Within r2SCAN+rVV10, C14H10O6U (C2/m, No. 12) is found to have a G-modulus of 7.3 GPa, an elastic modulus of 19.1 GPa, a Poisson's ratio ν of 0.31, a density of 2.60 g/cm^3, a bulk modulus of 12.7 GPa and an A^U of 6.2.